{"compound": "CrTiHfN3", "space_group": "I4mm", "method": "BLYP", "theoretical band gap [eV]": 0.00}
{"compound": "B2 CoSi", "method": "WC", "net moment [μB per atom]": 0.29}